First-principles data

formula & space group & system & method & electronic density of states near the Fermi level (within about 0.4 eV) [states/eV per atom] \\
\hline
Nb$_2$WMoS$_8$ & Pmm2 & - & GFN1-xTB (tight binding) & 0.644 \\
IrAl$_5$Cu & P$\bar{6}$m2 & point defect Au$_{\mathrm{Al}}$ (site 6 of 6), with 10% gold & DFT-PBE & 0.412 \\
Nb2S3Se & P3m1 & As substituting for Se, 1 in 4 & PBE+D3(BJ) & 0.700 \\
Sn$_2$S$_3$Te & P3m1 & neutral point defect V$_{\mathrm{S}}$ (site 1 of 3), 24-atom simulation cell & r2SCAN+rVV10 & 0.241 \\